Q: What does DFT-PBE give for WTi₃CN [Imm2, no. 44]?
A: The lattice constant a is 4.144 Å, the lattice constant b is 4.284 Å and the lattice constant c is 8.708 Å.

Task: estimate the DFT (LDA) result for a neutral Caᵢ center in antifluorite Ca₂Ge (in the germanium-rich limit, using a cell of 48 atoms) (remark: doubtful: it includes the strain energy of another functional's geometry).
Answer: defect formation energy 1.10 eV

Q: What does DFT (LDA) give for SnHfSe₄ [P2/m, no. 10]?
A: The density of states within about 0.2 eV of the Fermi level is 0.284 states/eV per atom.

Task: estimate the rev-vdW-DF2 result for CdSnI3Br [Cm].
Answer: volume 36.9 Å³/atom

Q: What does DFT-PBEsol give for the (11-20) surface of WN2 [P-6m2] (4.3 Å film)?
A: The surface energy is 3.72 J/m2.

Task: estimate the PET-MAD-S 1.6+D3(BJ) (machine-learned potential) result for Ga₄Se₃S₃ [P1, no. 1].
Answer: shear modulus (Hill average) 26.50 GPa, Young's modulus (Hill average) 65.53 GPa, highest zone-centre vibration of the computed cell 333.7 cm⁻¹ and energy of mixing from Ga2Se3 and Ga2S3 in the Cc structure 11.16 meV/atom

Task: estimate the DFT-PBE result for the (11-20) surface of In2NP [P3m1] (3.8 Å film).
Answer: surface energy 0.41 J/m2

Task: estimate the DFT-PBEsol result for O substituting for N (next to 6 Ti) in Ti3InN4 [Pm-3m] (1 in 16).
Answer: substitution energy -2.04 eV

Q: What does hybrid DFT (HSE06) give for an In_Cd center (site 1 of 2) in ZnCdTe₂ [P3m1, no. 156] (1-in-8 replacement) (remark: doubtful)?
A: The net spin moment of the cell is 0.000 μB and the largest spin moment on one atom is 0.000 μB.

Q: What does LAK give for SnZrHf₆O₁₆ [Amm2, no. 38]?
A: The mean electron mass is 1.09 m_e.

Task: estimate the PBEsol+D3(BJ) result for ZnCd₃MgTe₅ [R3m, no. 160].
Answer: hole mass (harmonic mean over directions) 0.207 m_e

Task: estimate the DFT-PBEsol result for a (010) surface slab of GaLi₂ (ca. 9 Å thick, outermost lithium exchanged for palladium).
Answer: work function 4.34 eV

Task: estimate the hybrid DFT (HSE06) result for zinc blende AlP [F4̄3m, no. 216].
Answer: theoretical band gap 2.29 eV
Experimentally, it has a band gap of 2.45 eV (300 K, indirect).

Task: estimate the HSE06@PBE result for Mg6As2PBr3 [R32].
Answer: theoretical band gap 1.41 eV

Q: What does DFT-PBEsol give for a (101̄0) slab of hcp Co (slab thickness = 13.0 Å)?
A: The net moment is 1.65 μB/atom.

Task: estimate the WC result for TiTaGe2Si2 [C2].
Answer: density of states within about 0.4 eV of the Fermi level 0.329 states/eV per atom

Task: estimate the PET-MAD-S 1.6+D3(BJ) (machine-learned potential) result for orthorhombic InAgS₂.
Answer: energy of formation -0.62 eV/atom

Q: What does HSE06@PBE give for Sb₂Se₃ [Pnma, no. 62]?
A: The theoretical band gap is 1.19 eV.
In experiments on it, the band gap is 1.2 eV (orthorhombic, 0 K, approximate).

Task: estimate the DFT-PBE result for a (100) slab of SnNi₂LaSi [I4mm, no. 107] (slab thickness = 4.3 Å).
Answer: density of states within about 0.2 eV of the Fermi level 0.682 states/eV per atom

Q: What does DFT-PBE give for WTiN [P31m, no. 157]?
A: The density of states within about 0.4 eV of the Fermi level is 0.453 states/eV per atom.

Q: What does MACE-MPA-0 (machine-learned potential) give for a neutral Nbᵢ center in NbGaC₂ [P6₃mc, no. 186] (32-atom cell, μ_i = μ_i(pure element))?
A: The defect formation energy is -0.87 eV.

Q: What does rigid-ion Morse (force field) give for the (001) surface of GeSnO4 [P21/c] (5.1 Å film)?
A: The surface energy is 1.89 J/m2.

Task: estimate the DFT-PBEsol result for a Br_Te center in trigonal Te (1-in-27 replacement) (remark: doubtful).
Answer: substitution energy -0.17 eV

Q: What does DFT-PBE give for cubic ZrSrO₃ [Pm3̄m, no. 221]?
A: The longitudinal speed of sound in a polycrystal is 7.263 km/s, the transverse speed of sound in a polycrystal is 4.179 km/s and the elastic Debye temperature is 567.2 K.